orthorhombic MgGeN2(010) on kesterite Cu2ZnSnS4(001), lattice match 3
functional: r²SCAN+rVV10
work of separation per unit area: 1.81 J m⁻²
shortest nearest-neighbour distance across the interface: 1.88 Å
interface dipole: 0.178 eV